Simulation summary

interstitial H near the interface of pseudomorphic Si0.5Ge0.5 on Si(001), 1.4 Å into the Si from interface 1, bonded to 2 Si at charge +1, bonded to 1 Si at charge -1; r2SCAN (remark: one site in one model; the same calculation in HSE06 missed its lab check); (+1/-1) charge transition level above the VBM of Si$_{0.5}$Ge$_{0.5}$ 0.01 eV